Computed values

formula, space group, theory, remark, highest optical phonon frequency at Γ [cm⁻¹]
CaZn(SCN)4, C2, DFT (r2SCAN), without LO-TO splitting, 2210
SrGa2SiS6, P1, r2SCAN+rVV10, without LO-TO splitting, 547
silver copper sulfide (AgCuS), Cmcm, DFT (r2SCAN), without LO-TO splitting, 303
orthorhombic lanthanum yttrium oxide, -, DFT (r2SCAN), without LO-TO splitting, 608
Cs2BeSiS4, C2, r2SCAN+rVV10, without LO-TO splitting, 605
K7TaAs4, Pmn21, r2SCAN+rVV10, without LO-TO splitting, 244
PtP2I2, P21/c, r2SCAN+rVV10, without LO-TO splitting, 498
GaAl3O6, Pna21, DFT (r2SCAN), without LO-TO splitting, 892